DFT results

cubic NPdSc3 (#221) by r2SCAN -> unscreened plasma energy of the conduction electrons 3.30 eV, lowest plasmon energy 12.10 eV, αs (opaque sample) 54 %, luminous transmittance of a 10 nm thick film 36 %, mean ε2 over 800–2500 nm (interband only, no Drude term) 20
tetragonal Mg7Sn (#139) by r2SCAN -> hyperbolic bandwidth 0.00 eV, mean ε2 over 800–2500 nm (interband only, no Drude term) 58